Calculated properties

* LaPd3B (P4mm): DFT-r2SCAN resistivity–mean free path product along the worst axis 38.0 ×10⁻¹⁶ Ω m²
* CaCuGe (Pnma): DFT-r2SCAN resistivity–mean free path product along the worst axis 82.0 ×10⁻¹⁶ Ω m²
* In2Ga4Sn (Cmmm): DFT-r2SCAN resistivity–mean free path product along the worst axis 11.0 ×10⁻¹⁶ Ω m²
* Mg5Ni2Ga12 (Cmmm): DFT-r2SCAN resistivity–mean free path product along the worst axis 18.9 ×10⁻¹⁶ Ω m²
* Rh2GaP (P21/c): DFT-r2SCAN resistivity–mean free path product along the worst axis 31.2 ×10⁻¹⁶ Ω m²
* TiTa2W3 (P4/mmm): DFT-r2SCAN resistivity–mean free path product along the worst axis 7.60 ×10⁻¹⁶ Ω m²
* Ti6FeAs2 (P-62m): DFT-r2SCAN resistivity–mean free path product along the worst axis 65.4 ×10⁻¹⁶ Ω m²
* BaYPdTe3 (Cmcm): r2SCAN+rVV10 resistivity–mean free path product along the worst axis 61.4 ×10⁻¹⁶ Ω m²
* Sr2AgSn6 (Amm2): DFT-r2SCAN resistivity–mean free path product along the worst axis 138 ×10⁻¹⁶ Ω m²
* CaCu3Sn2 (C2/m): DFT-r2SCAN resistivity–mean free path product along the worst axis 37.9 ×10⁻¹⁶ Ω m²
* Sc2Rh5B2P (P4/mbm): DFT-r2SCAN resistivity–mean free path product along the worst axis 61.8 ×10⁻¹⁶ Ω m²
* Pd3Pb2Se2 (R-3m): DFT-r2SCAN resistivity–mean free path product along the worst axis 45.0 ×10⁻¹⁶ Ω m²